| compound | symmetry | case | functional | remark | result |
|---|---|---|---|---|---|
| calcium hexafluoroplatinate | R-3, rhombohedral | CB electrons | r2SCAN + spin-orbit coupling | The electrons are so heavy that they may hop rather than move in bands, which the calculation assumes | Seebeck coefficient at 300 K and a carrier concentration of 1e+18 cm⁻³ -808 μV K⁻¹; Seebeck coefficient at 300 K and a carrier concentration of 1e+19 cm⁻³ -609 μV K⁻¹; Seebeck coefficient at 300 K and a carrier concentration of 1e+20 cm⁻³ -411 μV K⁻¹; Seebeck coefficient at 300 K and a carrier concentration of 1e+21 cm⁻³ -218 μV K⁻¹ |
| cubic praseodymium aluminate | - | hole carriers | r2SCAN + spin-orbit coupling | - | Seebeck coefficient at 300 K and a carrier concentration of 1e+18 cm⁻³ 642 μV K⁻¹; Seebeck coefficient at 300 K and a carrier concentration of 1e+19 cm⁻³ 444 μV K⁻¹; Seebeck coefficient at 300 K and a carrier concentration of 1e+20 cm⁻³ 252 μV K⁻¹; Seebeck coefficient at 300 K and a carrier concentration of 1e+21 cm⁻³ 97 μV K⁻¹ |
| CuHgInTe3 | Cm, monoclinic | hole carriers | r2SCAN + spin-orbit coupling | The undoped crystal's own electrons and holes change the coefficient by 10 μV/K or more up to 10¹⁹ per cm³ at 300 K, up to 10¹⁹ at 600 K and up to 10²⁰ at 900 K, and the second set's often at heavier doping and lower temperature too. Those values, of which some even have their sign reversed, hang on the gap, and on giving electrons and holes the same relaxation time. r2SCAN usually makes a gap too narrow. HSE06 gives these bands a gap of 0.34 eV | Seebeck coefficient at 300 K and a carrier concentration of 1e+18 cm⁻³ -5 μV K⁻¹; Seebeck coefficient at 300 K and a carrier concentration of 1e+19 cm⁻³ 186 μV K⁻¹; Seebeck coefficient at 300 K and a carrier concentration of 1e+20 cm⁻³ 93 μV K⁻¹; Seebeck coefficient at 300 K and a carrier concentration of 1e+21 cm⁻³ 31 μV K⁻¹ |
| BaLaCuTeS2 | Cmcm, orthorhombic | hole carriers | HSE06 + spin-orbit coupling | - | Seebeck coefficient at 300 K and a carrier concentration of 1e+18 cm⁻³ 505 μV K⁻¹; Seebeck coefficient at 300 K and a carrier concentration of 1e+19 cm⁻³ 311 μV K⁻¹; Seebeck coefficient at 300 K and a carrier concentration of 1e+20 cm⁻³ 137 μV K⁻¹; Seebeck coefficient at 300 K and a carrier concentration of 1e+21 cm⁻³ 22 μV K⁻¹ |
| famatinite Cu3SbS4 | - | hole carriers | HSE06 + spin-orbit coupling | - | Seebeck coefficient at 300 K and a carrier concentration of 1e+18 cm⁻³ 568 μV K⁻¹; Seebeck coefficient at 300 K and a carrier concentration of 1e+19 cm⁻³ 370 μV K⁻¹; Seebeck coefficient at 300 K and a carrier concentration of 1e+20 cm⁻³ 183 μV K⁻¹; Seebeck coefficient at 300 K and a carrier concentration of 1e+21 cm⁻³ 54 μV K⁻¹ |
| Tl2AlF5 | Cmcm | holes | HSE06 + spin-orbit coupling | - | Seebeck coefficient at 300 K and a carrier concentration of 1e+18 cm⁻³ 530 μV K⁻¹; Seebeck coefficient at 300 K and a carrier concentration of 1e+19 cm⁻³ 333 μV K⁻¹; Seebeck coefficient at 300 K and a carrier concentration of 1e+20 cm⁻³ 153 μV K⁻¹; Seebeck coefficient at 300 K and a carrier concentration of 1e+21 cm⁻³ 45 μV K⁻¹ |
| Ag2B2SeS3 | C2, monoclinic | CB electrons | r2SCAN + spin-orbit coupling | - | Seebeck coefficient at 300 K and a carrier concentration of 1e+18 cm⁻³ -371 μV K⁻¹; Seebeck coefficient at 300 K and a carrier concentration of 1e+19 cm⁻³ -184 μV K⁻¹; Seebeck coefficient at 300 K and a carrier concentration of 1e+20 cm⁻³ -56 μV K⁻¹ |
| Sr3Si2As4 | C2/c, monoclinic | CB electrons | r2SCAN + spin-orbit coupling | - | Seebeck coefficient at 300 K and a carrier concentration of 1e+18 cm⁻³ -440 μV K⁻¹; Seebeck coefficient at 300 K and a carrier concentration of 1e+19 cm⁻³ -247 μV K⁻¹; Seebeck coefficient at 300 K and a carrier concentration of 1e+20 cm⁻³ -101 μV K⁻¹; Seebeck coefficient at 300 K and a carrier concentration of 1e+21 cm⁻³ -34 μV K⁻¹ |
| Cd2(SO4)(OH)2 | C2/c, monoclinic | CB electrons | HSE06 + spin-orbit coupling | - | Seebeck coefficient at 300 K and a carrier concentration of 1e+18 cm⁻³ -385 μV K⁻¹; Seebeck coefficient at 300 K and a carrier concentration of 1e+19 cm⁻³ -196 μV K⁻¹; Seebeck coefficient at 300 K and a carrier concentration of 1e+20 cm⁻³ -60 μV K⁻¹ |
| Li2BaCd2Ge2 | R-3m | electrons | HSE06 + spin-orbit coupling | - | Seebeck coefficient at 300 K and a carrier concentration of 1e+18 cm⁻³ -13 μV K⁻¹; Seebeck coefficient at 300 K and a carrier concentration of 1e+19 cm⁻³ -13 μV K⁻¹; Seebeck coefficient at 300 K and a carrier concentration of 1e+20 cm⁻³ -13 μV K⁻¹; Seebeck coefficient at 300 K and a carrier concentration of 1e+21 cm⁻³ -7 μV K⁻¹ |
| Zn2InTaN4 | Pmn21 | holes | HSE06 + spin-orbit coupling | - | Seebeck coefficient at 300 K and a carrier concentration of 1e+18 cm⁻³ 521 μV K⁻¹; Seebeck coefficient at 300 K and a carrier concentration of 1e+19 cm⁻³ 325 μV K⁻¹; Seebeck coefficient at 300 K and a carrier concentration of 1e+20 cm⁻³ 148 μV K⁻¹; Seebeck coefficient at 300 K and a carrier concentration of 1e+21 cm⁻³ 77 μV K⁻¹ |
| GaTeCl | Pnnm, orthorhombic | hole carriers | r2SCAN + spin-orbit coupling | - | Seebeck coefficient at 300 K and a carrier concentration of 1e+18 cm⁻³ 441 μV K⁻¹; Seebeck coefficient at 300 K and a carrier concentration of 1e+19 cm⁻³ 250 μV K⁻¹; Seebeck coefficient at 300 K and a carrier concentration of 1e+20 cm⁻³ 99 μV K⁻¹; Seebeck coefficient at 300 K and a carrier concentration of 1e+21 cm⁻³ 41 μV K⁻¹ |
| SrGaAlTe4 | P4/nbm, tetragonal | hole carriers | HSE06 + spin-orbit coupling | - | Seebeck coefficient at 300 K and a carrier concentration of 1e+18 cm⁻³ 464 μV K⁻¹; Seebeck coefficient at 300 K and a carrier concentration of 1e+19 cm⁻³ 274 μV K⁻¹; Seebeck coefficient at 300 K and a carrier concentration of 1e+20 cm⁻³ 119 μV K⁻¹; Seebeck coefficient at 300 K and a carrier concentration of 1e+21 cm⁻³ 43 μV K⁻¹ |
| SnGe2F6 | C2/c, monoclinic | hole carriers | HSE06 + spin-orbit coupling | - | Seebeck coefficient at 300 K and a carrier concentration of 1e+18 cm⁻³ 657 μV K⁻¹; Seebeck coefficient at 300 K and a carrier concentration of 1e+19 cm⁻³ 459 μV K⁻¹; Seebeck coefficient at 300 K and a carrier concentration of 1e+20 cm⁻³ 264 μV K⁻¹; Seebeck coefficient at 300 K and a carrier concentration of 1e+21 cm⁻³ 88 μV K⁻¹ |
| CaGeF6 | R-3, rhombohedral | hole carriers | r2SCAN + spin-orbit coupling | The holes are so heavy that they may hop rather than move in bands, which the calculation assumes | Seebeck coefficient at 300 K and a carrier concentration of 1e+18 cm⁻³ 920 μV K⁻¹; Seebeck coefficient at 300 K and a carrier concentration of 1e+19 cm⁻³ 722 μV K⁻¹; Seebeck coefficient at 300 K and a carrier concentration of 1e+20 cm⁻³ 523 μV K⁻¹; Seebeck coefficient at 300 K and a carrier concentration of 1e+21 cm⁻³ 327 μV K⁻¹ |
| WTeO6 | R-3, rhombohedral | CB electrons | HSE06 + spin-orbit coupling | - | Seebeck coefficient at 300 K and a carrier concentration of 1e+18 cm⁻³ -519 μV K⁻¹; Seebeck coefficient at 300 K and a carrier concentration of 1e+19 cm⁻³ -322 μV K⁻¹; Seebeck coefficient at 300 K and a carrier concentration of 1e+20 cm⁻³ -143 μV K⁻¹; Seebeck coefficient at 300 K and a carrier concentration of 1e+21 cm⁻³ -38 μV K⁻¹ |